formula	symmetry	case	theory	remark	result
triclinic InSe3	P1	Bi(Se) (site 6 of 6), doped with 2.78% bismuth	r2SCAN+D3(BJ)	-	net spin moment of the cell 1 μB; largest spin moment on one atom 0.317 μB
cubic Fe2HfGe	Fm-3m	neutral Va(Ge), supercell size: 32 atoms	DFT-PBEsol	doubtful: the moment doesn't fit the electron count, so bands are partly filled on this k-mesh	net spin moment of the cell 3.553 μB; largest spin moment on one atom 0.276 μB
hexagonal YLaO3	P-6m2	neutral Va(La), supercell size: 30 atoms	MS-PBEl	-	net spin moment of the cell 3 μB; largest spin moment on one atom 0.229 μB
K3NiO2	P41212	neutral H interstitial, 24-atom cell	DFT-PBEsol	doubtful: the moment doesn't fit the electron count, so bands are partly filled on this k-mesh	net spin moment of the cell 4.875 μB; largest spin moment on one atom 0.844 μB
CdZnS2	Pmm2	As substituting for S (next to 4 Cd), 1 in 12	hybrid DFT (HSE06)	doubtful	net spin moment of the cell 0.000 μB; largest spin moment on one atom 0.000 μB
fergusonite NbLaO4	C2/c	Pd(Nb), site fraction 1/4	DFT (r2SCAN)	-	net spin moment of the cell 1 μB; largest spin moment on one atom 0.312 μB
orthorhombic Al2SrS4	Cccm	Zn(Al), site fraction 1/12	r2SCAN+D3(BJ)	doubtful	net spin moment of the cell 0.500 μB; largest spin moment on one atom 0.100 μB
CaTi2O4-type Cr2MgO4	-	neutral Va(O) (next to 4 Cr), supercell size: 42 atoms	DFT (LDA)	not the ground state	net spin moment of the cell 36 μB; largest spin moment on one atom 3.015 μB
trigonal ordered Cd0.5Hg0.5Te	P3m1	Au(Hg) (site 2 of 2), site fraction 1/8	DFT-PBEsol	doubtful: the moment doesn't fit the electron count, so bands are partly filled on this k-mesh	net spin moment of the cell 0.523 μB; largest spin moment on one atom 0.057 μB
lithium niobite (NbLiO2)	-	Ir(Li), doped with 5.56% iridium	DFT (r2SCAN)	-	net spin moment of the cell 2 μB; largest spin moment on one atom 1.398 μB
LiNbO3-type TiMgO3	-	W(Mg), site fraction 1/8	r2SCAN+D3(BJ)-ATM	-	net spin moment of the cell 2 μB
monoclinic Sr4P2ClBr	P2/m	Ag(Sr) (next to 1 Br, 2 Cl and 3 P), site fraction 1/16	DFT (r2SCAN)	-	net spin moment of the cell 1 μB; largest spin moment on one atom 0.157 μB